Calculations on one impact of a neutral 50 eV Ar atom on uncovered TiN(100) substrate (normal impact, line of incidence missing the top N by 1.08 Å and the Ti 0.2 Å below the top by 1.12 Å, substrate at 0 K, z measured downward from the highest host atom, z < 0 above) with r2SCAN molecular dynamics (remark: one trajectory, not a mean) yield a depth of the incident particle at 0.8 fs of -3.92 Å, a depth of the incident particle at 5 fs of -3.27 Å, a depth of the incident particle at 9.2 fs of -2.62 Å, a depth of the incident particle at 13.4 fs of -1.97 Å, a depth of the incident particle at 17.8 fs of -1.33 Å and a depth of the incident particle at 22.9 fs of -0.70 Å.

With r2SCAN molecular dynamics, we obtain for one impact of a neutral 25 eV Xe atom on monolayer of WSe2 (incident along the normal, aimed at a point 0.1 Å from the highest W atom, on a line that passes 1.84 Å from Se at the top and 1.87 Å from Se at the top, slab at 0 K, depths below the host's highest atom, negative above it) (remark: one trajectory, not a mean) a depth of the incident particle at 77.9 fs of -0.57 Å, a depth of the incident particle at 119.1 fs of -0.79 Å, a depth of the incident particle at 161.1 fs of -1.32 Å, a depth of the incident particle at 196.7 fs of -1.98 Å, a depth of the incident particle at 250.8 fs of -3.25 Å and a depth of the incident particle at 276.9 fs of -3.89 Å.

Calculations on one impact of a neutral 25 eV Ar atom on O/Mo(110) (2×1), θ = 0.5 ML, threefold-hollow adsorption (θin = 0°, aimed 0.1 Å from the topmost atom, here O, along a line 0.10 Å from O 1.1 Å above the top and 1.65 Å from Mo in the top level, surface at 0 K, depth below the host's top atom, negative if above) with r2SCAN molecular dynamics (remark: one trajectory, not a mean) yield a depth of the incident particle at 74.2 fs of -1.90 Å, a depth of the incident particle at 97.6 fs of -2.52 Å, a depth of the incident particle at 121.4 fs of -3.17 Å, a depth of the incident particle at 145 fs of -3.82 Å and a depth of the incident particle at 169.2 fs of -4.47 Å.

Calculations on one impact of a neutral 50 eV Ar atom on reconstructed adsorbate-free β-Si3N4(0001) (normal incidence, aimed at a point 0.1 Å from the middle of the widest gap between the top atoms, trajectory passing 0.24 Å from N 1.7 Å below the top and 1.54 Å from Si 1.9 Å below the top, slab at 0 K, depth measured down from the host's highest atom, negative above it) with r2SCAN molecular dynamics (remark: the slab is thin for this impact; one trajectory, not a mean) yield a depth of the incident particle at 0.8 fs of -1.67 Å, a depth of the incident particle at 5 fs of -1.02 Å, a depth of the incident particle at 9.2 fs of -0.37 Å, a depth of the incident particle at 13.7 fs of 0.27 Å, a depth of the incident particle at 19.3 fs of 0.90 Å and a depth of the incident particle at 27.8 fs of 1.55 Å.

Calculations on one impact of a neutral 25 eV Ar atom on isolated h-BN monolayer (at normal incidence, trajectory 0.71 Å from an outermost B and 0.73 Å from an outermost N, 0 K substrate, depths referenced to the uppermost host atom, positive downward, negative above it) with r2SCAN molecular dynamics (remark: one trajectory, not a mean) yield a depth of the incident particle at 1.2 fs of -3.42 Å, a depth of the incident particle at 7.1 fs of -2.77 Å, a depth of the incident particle at 13 fs of -2.13 Å, a depth of the incident particle at 20.4 fs of -1.42 Å, a depth of the incident particle at 24.6 fs of -1.13 Å and a depth of the incident particle at 42.6 fs of -0.79 Å.

Calculations on one impact of a neutral 15 eV Ar atom on hydrogen-terminated silicon (100) in the 2×1 reconstruction (one H at each end of every dimer) (incident along the surface normal, impact point 0.1 Å from the centre of the widest gap among the topmost atoms, path 1.91 Å from Si at 1.2 Å below the top and 0.15 Å from Si at 2.5 Å below the top, substrate at 0 K, depths relative to the highest host atom, positive downward) with r2SCAN molecular dynamics (remark: one trajectory, not a mean) yield a depth of the incident particle at 50.3 fs of 0.86 Å, a depth of the incident particle at 59.1 fs of 1.08 Å, a depth of the incident particle at 142.7 fs of 1.01 Å, a depth of the incident particle at 268.1 fs of 0.24 Å, a depth of the incident particle at 382.5 fs of -1.46 Å and a depth of the incident particle at 448.5 fs of -2.70 Å.

With r2SCAN molecular dynamics, we obtain for one impact of a neutral 50 eV Ar atom on (-111)-oriented hydroxylated monoclinic HfO2 with 2.3 terminal and 2.3 bridging OH per nm², after 3.1 per nm² of its OH were swapped for Cl (θ = 0°, aim point 0.1 Å from the topmost Hf atom, impact parameters 1.87 Å to O at the top and 0.10 Å to Hf at 1.0 Å below the top, T = 0 K, depth positive below the host's topmost atom and negative above) (remark: the pseudopotentials make the closest collision's repulsion too high; one trajectory, not a mean) a depth of the incident particle at 0.8 fs of -3.67 Å, a depth of the incident particle at 5 fs of -3.02 Å, a depth of the incident particle at 9.2 fs of -2.37 Å, a depth of the incident particle at 13.4 fs of -1.72 Å, a depth of the incident particle at 17.7 fs of -1.07 Å and a depth of the incident particle at 23.6 fs of -0.38 Å.

With r2SCAN molecular dynamics, we obtain for one impact of a neutral 50 eV Ar atom on α-quartz SiO2(0001) with 9.7 geminal silanols per nm² after 6.3 OH per nm² were exchanged for Cl (target at 0 K, bombarded at normal incidence, line of incidence 1.52 Å from Cl (0.7 Å above the surface) and 1.33 Å from O (2.2 Å deep), depth zero at the highest host atom, negative on the vacuum side) (remark: one trajectory, not a mean) a depth of the incident particle at 27 fs of -0.27 Å, a depth of the incident particle at 31.9 fs of 0.33 Å, a depth of the incident particle at 41.8 fs of 1.49 Å, a depth of the incident particle at 49.9 fs of 2.32 Å, a depth of the incident particle at 104.9 fs of 5.22 Å and a depth of the incident particle at 278.9 fs of 5.44 Å.